Computed values

When Rb3SeF [Pm-3m] is calculated with r²SCAN+rVV10, the mean Bader basin volume (Rb) is 27.4 Å³, the mean Bader basin volume (Se) is 53.9 Å³ and the mean Bader basin volume (F) is 14.9 Å³.
We ran r²SCAN+rVV10 on Cs3BiSc2Te6 [C2/m] and found that its quadrupole coupling size (Sc) is 1.59 MHz and its highest NQR line (Sc) is 0.337 MHz.
We ran r²SCAN on Ti3Pd5 [Ibam] and found that its states at the Fermi level per eV per atom of its element (Ti 3d) is 1.13 and its states at the Fermi level per eV per atom of its element (Pd 4d) is 0.16.
We ran r²SCAN+rVV10 on SnIr2Te6 [C2/m] and found that its band centre from the Fermi level (filled shells, Te 5s) is -11.86 eV, its electrons per atom (filled shells, Te 5p) is 4.1 and its band centre from the Fermi level (filled shells, Te 5p) is -3.62 eV.
When Rb3Pr3ZrS8 [R-3m] is calculated with r²SCAN+rVV10, the electron density of states mass is 0.72 m_e, the effective density of conduction states at 300 K is 1.5e+19 per cm³, the distance to the next conduction band is 0.31 eV, the hole mass is 0.99 m_e, the hole density of states mass is 2.1 m_e and the effective density of valence states at 300 K is 7.9e+19 per cm³.
When titanium disilicide [Pnma] is calculated with r²SCAN, the mean interband ε2 from 800 to 2500 nm is 39.
When Cu3MgTe4 [P-43m] is calculated with r²SCAN, the reflectance (450 nm) is 9 %, the reflectance (550 nm) is 16 %, the reflectance (633 nm) is 60 % and the reflectance (650 nm) is 66 %.
When TlThSe2Cl [P21/m] is calculated with r²SCAN+rVV10, the distance to the next valence band is 0.10 eV.
We ran r²SCAN on the 193Ir Mössbauer resonance in NbVIr6 [P-6m2] and found that its mean isomer shift against Ir metal is 0.64 mm/s.
When RbRh(SeO4)2 [R-3] is calculated with r²SCAN + spin-orbit coupling, the valence spin splitting is 0.00 meV, the valence spin splitting coefficient α is 0.00 eV Å, the conduction spin splitting is 0.00 meV and the conduction spin splitting coefficient α is 0.00 eV Å.
We ran r²SCAN on SrLa2YRu [P4/mmm] and found that its colour CIELAB (L*) is 75, its colour CIELAB (a*) is -2, its colour CIELAB (b*) is -4 and its colour CIELAB (C*) is 4.
We ran r²SCAN on VMn2Co [P4/mmm] and found that its plasma frequency is 3.93 eV, its rms Fermi velocity is 3.71 ×10⁵ m/s, its resistivity times mean free path is 13.0 ×10⁻¹⁶ Ω m², its lowest plasma frequency is 3.79 eV, its highest plasma frequency is 4.00 eV and its resistivity times mean free path along best axis is 12.2 ×10⁻¹⁶ Ω m².